compound & space group & case & method & displacement of the B atom from the lattice site (charge +1) [Å] \\
\hline
YAG (Y3Al5O12) & Ia-3d & B on Al's site, on the 24d site with 4 O neighbours at a mean 1.77 Å & HSE06 & 0.55 \\